Crystal; Symmetry; Theory; Calculated band gap [eV]
ordered Mg0.75Zn0.25O; Pm-3m, cubic; PBE0@PBE; 4.74